First-principles data

With MACE-MPA-0 (machine-learned potential), we obtain for InAu$_{2}$Sb (No. 6) a G$_{Hill}$ of 13.79 GPa, a Hill-averaged Young's modulus of 38.75 GPa, a Poisson's ratio (Voigt–Reuss–Hill average) of 0.405, a polycrystalline longitudinal elastic wave velocity v$_{l}$ of 2.734 km s⁻¹, a polycrystalline transverse sound velocity of 1.095 km s⁻¹ and a θ$_{D}$ from elastic constants of 130.3 K.
With PET-OMat-S+D3(BJ) (machine-learned potential), we obtain for Rb$_{2}$CdCl$_{2}$Br$_{2}$ (No. 139) a compression modulus of 20 GPa.
Calculations on IrPtSn$_{4}$ (No. 123) with GGA-PBEsol yield a stiffness matrix element C44 of 41.60 GPa, a Poisson's ratio (Voigt–Reuss–Hill average) of 0.351, a polycrystalline longitudinal elastic wave velocity v$_{l}$ of 3.972 km s⁻¹, a polycrystalline transverse sound velocity of 1.902 km s⁻¹ and a θ$_{D}$ from elastic constants of 228.2 K.
Calculations on K$_{2}$RbSc$_{3}$S$_{6}$ (No. 8) with PET-MAD-S 1.6+D3(BJ) (machine-learned potential) yield a cell volume per atom of 23 Å3/atom.
With HSE, we obtain for KNaCdTe2 (I-4m2) a cell volume per atom of 34 Å3/atom.
Calculations on Nb3ReS8 (R3m) with GFN1-xTB (tight binding) (remark: doubtful: it relaxed to a cell whose proportions differ from the given one's by over 8%) yield a G$_{Hill}$ of 28.77 GPa, a Hill-averaged Young's modulus of 75.71 GPa, a stiffness matrix element C11 of 132.7 GPa, a stiffness matrix element C12 of 39.48 GPa, a stiffness matrix element C13 of 27.08 GPa and a stiffness matrix element C33 of 164.0 GPa.
Calculations on Mg$_{2}$SCl$_{2}$ (No. 164) with r²SCAN+rVV10 yield a hole effective mass (harmonic mean over directions) of 0.684 m_0.
With HSE, we obtain for ordered Mg$_{0.75}$Hg$_{0.25}$Te (No. 215) (P = 8 GPa) a computed VBM–CBM gap of 2.2 eV.
With r²SCAN-L, we obtain for ordered In$_{0.5}$Al$_{0.5}$As$_{0.5}$P$_{0.5}$ (No. 59) (remark: doubtful: the cells may differ in a second way, such as a distortion that only some of them made, so their differences needn't come from the stated change) a DOS within ~0.2 eV of E$_{F}$ of 0.473 states/eV per atom.
Calculations on ordered Mg$_{0.5}$Hg$_{0.5}$SiP$_{2}$ (No. 82) with GGA-PBEsol yield a cell volume per atom of 21 Å3/atom.
With optPBE-vdW, we obtain for Ca$_{2}$IrPdZn (No. 8) a cell volume per atom of 21 Å3/atom.
With r²SCAN, we obtain for lanthanum orthotantalate (No. 88) (biaxially strained by +2.4% in the (001) plane) an E(ε) − E(0) of 12.19 meV atom⁻¹ and a half-trace of the in-plane stress tensor (compression negative) of 5.482 GPa.